First-principles data

Q: What does r2SCAN with semicore states give for a Ga atom (bonded to 4 O at 1.83 to 1.92 Å) in a-InGaZnO4 at a low density of 5.53 g/cm³ (non-defective cell, melt-quench realization 6) (remark: such values missed their lab check; a learned potential made the glass)?
A: The NQCC C_Q for Ga-71 is 23.6 MHz.

Task: estimate the r²SCAN result for a Ga atom (bonded to 4 O at 1.84 to 1.87 Å) in amorphous In-Ga-Zn-O (In:Ga:Zn = 1:3:2) (non-defective cell, melt-quench realization 3) (remark: such values missed their lab check; a learned potential made the glass; the sign means little, as η is near 1).
Answer: NQCC C_Q for Ga-71 -7.8 MHz and asymmetry parameter of the nuclear quadrupole interaction 0.94

Task: estimate the r²SCAN result for a Ga atom (bonded to 5 O; to 4 O without the defect; 3.79 Å from the defect) at interstitial H (charge -1; as a hydroxyl; nearest metals Ga at 2.4 Å, Ga at 2.6 Å, Ga at 2.7 Å, Ga at 2.8 Å and Ga at 2.9 Å) in amorphous form of Ga2O3 (remark: such values missed their lab check; a learned potential made the glass; metals trap two of the electrons, and in HSE06 such forms are almost never as stable as charge +1; includes a lasting rearrangement of the glass).
Answer: NQCC C_Q for Ga-71 -14.6 MHz and asymmetry parameter of the nuclear quadrupole interaction 0.52